DFT results

[r²SCAN+rVV10] triclinic C22H24N4NiO8 (No. 2): hole mass 5° off [1−1−1] = 0.82 mₑ, hole mass 6° off [11−1] = 4.7 mₑ, hole mass 23° off [101] = 25 mₑ